DFT results

SrN [C2/m], (110) surface plane, 9.0 Å film
functional: WC
density of states within about 0.2 eV of the Fermi energy: 0.781 states/eV per atom

Cr₂Rh₃Zn [P4/mmm], (101) surface plane, 5.7 Å film
functional: hybrid DFT (HSE06)
density of states within about 0.2 eV of the Fermi energy: 0.473 states/eV per atom
spin polarization near the Fermi level: 44.08 %
largest atomic spin magnetic moment: 3.662 μ_B

TaNb2Si2 [P4/mbm]
functional: HSE12
density of states within about 0.2 eV of the Fermi energy: 0.428 states/eV per atom

MgCoAs [Pnma], (010) surface plane, 9.8 Å film
functional: DFT (PBEsol)
density of states within about 0.2 eV of the Fermi energy: 0.650 states/eV per atom

NbPtS₂Se₂ [Pm], sheet, 3 layers
functional: r2SCAN+D3(BJ)+SOC
density of states within about 0.2 eV of the Fermi energy: 0.524 states/eV per atom

YScInAl [F-43m], (110) surface plane, 7.5 Å film
functional: r2SCAN+SOC
density of states within about 0.2 eV of the Fermi energy: 1.003 states/eV per atom

CaCu₂Si [R-3m], (10-10) surface plane, 5.9 Å film
functional: DFT (r2SCAN)
density of states within about 0.2 eV of the Fermi energy: 0.462 states/eV per atom

Nb₂W₂Mo [Fmm2], (110) surface plane, 6.5 Å film
functional: r2SCAN+SOC
density of states within about 0.2 eV of the Fermi energy: 0.973 states/eV per atom

Sc₃PdGa₂, (101) film, about 9 Å thick ({310} on the underlying cubic axes)
functional: hybrid DFT (HSE06)
density of states within about 0.2 eV of the Fermi energy: 0.490 states/eV per atom

BaCoSi₂ [Pmmn], (100) surface plane, 5.8 Å film
functional: DFT-LDA
density of states within about 0.2 eV of the Fermi energy: 0.791 states/eV per atom

MnFe3Co, (010) film, about 8 Å thick (on the ordered crystal's own axes)
functional: hybrid DFT (HSE06)
density of states within about 0.2 eV of the Fermi energy: 0.334 states/eV per atom
spin polarization near the Fermi level: -39.90 %
largest atomic spin magnetic moment: 3.871 μ_B

Au₃In₃Sn₂ [Pmm2], (110) surface plane, 7.1 Å film
functional: WC
density of states within about 0.2 eV of the Fermi energy: 0.484 states/eV per atom

ScAuAg [I4mm], (110) surface, 7.4 Å film
functional: DFT (r2SCAN)
density of states within about 0.2 eV of the Fermi energy: 0.695 states/eV per atom

ordered AlAs₀.₅Sb₀.₅ [R-3m], (010) surface plane, 7.6 Å film
functional: DFT (r2SCAN)
density of states within about 0.2 eV of the Fermi energy: 0.397 states/eV per atom

Ta2Ru3Al [P4/mmm], (110) surface, 8.8 Å film
functional: optB88-vdW
remark: doubtful
density of states within about 0.2 eV of the Fermi energy: 0.488 states/eV per atom

Sc2MoSi2 [P4/mbm]
functional: DFT (r2SCAN)
density of states within about 0.2 eV of the Fermi energy: 0.524 states/eV per atom

SrScAs [I4/mmm], (100) surface plane, 6.6 Å film
functional: DFT (PBEsol)
density of states within about 0.2 eV of the Fermi energy: 1.000 states/eV per atom

MoIr₅ [C2/m], (010) surface plane, 3.8 Å film
functional: r2SCAN+D3(BJ)-ATM
density of states within about 0.2 eV of the Fermi energy: 1.300 states/eV per atom

Zn₄Al, (10-11) film, about 10 Å thick ({733} on the underlying cubic axes)
functional: BEEF-vdW
remark: doubtful
density of states within about 0.2 eV of the Fermi energy: 0.303 states/eV per atom

Sc2CoAl4Ge2 [I4/mmm], (100) surface, 4.0 Å film
functional: DFT (PBEsol)
density of states within about 0.2 eV of the Fermi energy: 0.704 states/eV per atom

NbCrGaC [P63mc], (11-20) surface, 4.5 Å film
functional: hybrid DFT (HSE06)
density of states within about 0.2 eV of the Fermi energy: 0.378 states/eV per atom

Ti₂TaBi [P4/mmm]
functional: DFT (r2SCAN)
density of states within about 0.2 eV of the Fermi energy: 0.763 states/eV per atom
mean Fermi speed: 3.346 10⁵ m/s

TiNb₂Ru₃ [P-3m1], (11-20) surface plane, 4.4 Å film
functional: DFT (PBEsol)
density of states within about 0.2 eV of the Fermi energy: 0.843 states/eV per atom

PtNi₃ [I4/mmm]
functional: optB88-vdW
density of states within about 0.2 eV of the Fermi energy: 1.613 states/eV per atom
spin polarization near the Fermi level: -64.67 %
largest atomic spin magnetic moment: 0.662 μ_B

IrB [P-6m2]
functional: optB86b-vdW
density of states within about 0.2 eV of the Fermi energy: 0.404 states/eV per atom
mean Fermi speed: 4.193 10⁵ m/s

AuAg [Pmma], (001) surface plane, 20.0 Å film
functional: r2SCAN+rVV10+SOC
density of states within about 0.2 eV of the Fermi energy: 0.271 states/eV per atom

Sc3AuIn2 [P4/mmm]
functional: vdW-DF3-opt1
density of states within about 0.2 eV of the Fermi energy: 0.836 states/eV per atom

TiV3 [Cmcm]
functional: MS1
density of states within about 0.2 eV of the Fermi energy: 1.561 states/eV per atom

ZrTi₂In₅ [I4/mmm], (100) surface plane, 10.6 Å film
functional: DFT (PBEsol)
density of states within about 0.2 eV of the Fermi energy: 0.831 states/eV per atom

WMo2Ge4Si2 [Fmm2], (100) surface, 9.2 Å film
functional: hybrid DFT (HSE06)
density of states within about 0.2 eV of the Fermi energy: 0.420 states/eV per atom

La₅Ga₂ [Ibam], (110) surface plane, 14.0 Å film
functional: DFT (r2SCAN)
density of states within about 0.2 eV of the Fermi energy: 1.087 states/eV per atom

Sc₂Au₄ZnGa [R-3m], (10-10) surface plane, 4.0 Å film
functional: hybrid DFT (HSE06)
density of states within about 0.2 eV of the Fermi energy: 0.432 states/eV per atom